Simulation summary

r2SCAN+rVV10 on rescaled PBEsol geometries predicts that the [-12-10] step on the (10-10) surface of cobalt [P6_3/mmc] (monolayer-high step on the unreconstructed (40-41) vicinal surface, 15.8 Å wide terraces with closely spaced top two planes, PBEsol minimum-energy edge termination with 8-fold coordinated Co as its least coordinated atom) (remark: this method missed its lab check) has an E_step per period along the step of 325 meV and a formation energy per unit length of step edge of 131.8 meV/Å. RPBE on rescaled PBEsol geometries predicts that the close-packed step with a square microfacet (A-step) on the Ti termination of the (111) surface of titanium nitride [Fm-3m] (vicinal (113), terrace width = 4.3 Å, step height = 1 layer, unreconstructed, minimum-energy edge termination (PBEsol, midpoint μ), CN_min = 3 (N), N excess vs bulk + terraces = 1.3 atoms/period) (remark: the same calculation in r2SCAN+rVV10 missed its lab check; the unreconstructed terrace may be unstable against steps) has a step formation energy per period at chemical potentials midway between the elemental limits of -751 meV, a step energy per unit length at chemical potentials midway between the pure-element limits of -248.1 meV/Å, a step formation energy per period in the Ti-rich limit (μ_Ti of pure Ti) of 1295 meV and a step formation energy per period in the N-rich limit (μ_N of pure N) of -2797 meV.